With r²SCAN, we obtain for OsMg2Y3 (No. 65) a net magnetic moment μ of 0.00 Bohr magnetons per atom.